Computed values

r²SCAN run on potassium lithium thulium fluoride (KLiTmF5) (space group P2_1/c), at T = 300 K finished: lattice thermal conductivity = 2.2 W/(m K), isotopically pure lattice thermal conductivity = 2.2 W/(m K), lattice thermal conductivity in 100 nm grains = 1.8 W/(m K), lattice thermal diffusivity = 0.81 mm²/s, isochoric heat capacity = 2.72 MJ/(m³ K), heat capacity weighted anharmonic linewidth percent of frequency = 3.9
r2SCAN+U run on thulium cobaltite (TmCoO3) (space group Pnma), at T = 600 K finished: lattice thermal conductivity = 5.0 W/(m K), isotopically pure lattice thermal conductivity = 5.0 W/(m K), lattice thermal conductivity in 100 nm grains = 3.7 W/(m K), lattice thermal diffusivity = 1.3 mm²/s, isochoric heat capacity = 3.83 MJ/(m³ K), heat capacity weighted anharmonic linewidth percent of frequency = 2.9
r2SCAN+rVV10 run on PSe (space group P2_1/c), at T = 300 K finished: lattice thermal conductivity (a) = 0.34 W/(m K), lattice thermal conductivity (b) = 1.6 W/(m K), lattice thermal conductivity (c) = 0.30 W/(m K)
r²SCAN run on BCaGaO4 (space group Ccc2), at T = 600 K finished: lattice thermal conductivity = 1.9 W/(m K), isotopically pure lattice thermal conductivity = 1.9 W/(m K), lattice thermal conductivity in 100 nm grains = 1.7 W/(m K), lattice thermal diffusivity = 0.72 mm²/s, isochoric heat capacity = 2.68 MJ/(m³ K), heat capacity weighted anharmonic linewidth percent of frequency = 5.6
r2SCAN+rVV10 run on NbOI2 (space group C2), at 300 K finished: lattice thermal conductivity (a) = 1.7 W/(m K), lattice thermal conductivity (b) = 18 W/(m K), lattice thermal conductivity (c) = 11 W/(m K)
r²SCAN run on Na3BO3 (space group P21/c), at 300 K finished: lattice thermal conductivity (a) = 2.0 W/(m K), lattice thermal conductivity (b) = 1.6 W/(m K), lattice thermal conductivity (c) = 1.9 W/(m K)
r2SCAN+rVV10 run on MnP2S6 (space group C2), at T = 300 K finished: lattice thermal conductivity (a) = 14 W/(m K), lattice thermal conductivity (b) = 13 W/(m K), lattice thermal conductivity (c) = 3.4 W/(m K)
r2SCAN+rVV10 run on BiCa4OSb (space group I4mm), at T = 300 K finished: lattice thermal conductivity = 2.1 W/(m K), isotopically pure lattice thermal conductivity = 2.1 W/(m K), lattice thermal conductivity in 100 nm grains = 1.4 W/(m K), lattice thermal diffusivity = 1.4 mm²/s, isochoric heat capacity = 1.51 MJ/(m³ K), heat capacity weighted anharmonic linewidth percent of frequency = 7.2
r²SCAN run on lutetium oxysulfide (Lu2O2S) (space group P-3m1), at T = 300 K finished: lattice thermal conductivity = 15 W/(m K), isotopically pure lattice thermal conductivity = 15 W/(m K), lattice thermal conductivity in 100 nm grains = 8.4 W/(m K), lattice thermal diffusivity = 6.6 mm²/s, isochoric heat capacity = 2.27 MJ/(m³ K), heat capacity weighted anharmonic linewidth percent of frequency = 1.1
r2SCAN+rVV10 run on Mo2Te3Se (space group P3m1), at 300 K finished: lattice thermal conductivity (a) = 28 W/(m K), lattice thermal conductivity (b) = 28 W/(m K), lattice thermal conductivity (c) = 1.6 W/(m K)
r²SCAN run on BiZrO4 (space group P-1), at 300 K finished: lattice thermal conductivity (a) = 2.5 W/(m K), lattice thermal conductivity (b) = 2.3 W/(m K), lattice thermal conductivity (c) = 2.2 W/(m K)
r²SCAN run on GaPS3Se (space group P1), at T = 600 K finished: lattice thermal conductivity = 2.6 W/(m K), isotopically pure lattice thermal conductivity = 2.6 W/(m K), lattice thermal conductivity in 100 nm grains = 1.9 W/(m K), lattice thermal diffusivity = 1.5 mm²/s, isochoric heat capacity = 1.67 MJ/(m³ K), heat capacity weighted anharmonic linewidth percent of frequency = 2.3
r²SCAN run on Ba2Cu3F2O4 (space group I4/mmm), at T = 300 K finished: lattice thermal conductivity (a) = 2.7 W/(m K), lattice thermal conductivity (b) = 2.7 W/(m K), lattice thermal conductivity (c) = 0.93 W/(m K)
r²SCAN run on Gd4S12Si3 (space group R3c), at T = 600 K finished: lattice thermal conductivity = 0.44 W/(m K), isotopically pure lattice thermal conductivity = 0.44 W/(m K), lattice thermal conductivity in 100 nm grains = 0.42 W/(m K), lattice thermal diffusivity = 0.23 mm²/s, isochoric heat capacity = 1.86 MJ/(m³ K), heat capacity weighted anharmonic linewidth percent of frequency = 7.1
r²SCAN run on MoN2 (space group P-6m2), at 300 K finished: lattice thermal conductivity (a) = 140 W/(m K), lattice thermal conductivity (b) = 140 W/(m K), lattice thermal conductivity (c) = 180 W/(m K)
r2SCAN+U run on ZnNiP2O7 (space group P-1), at 600 K finished: lattice thermal conductivity (a) = 2.7 W/(m K), lattice thermal conductivity (b) = 2.4 W/(m K), lattice thermal conductivity (c) = 1.9 W/(m K)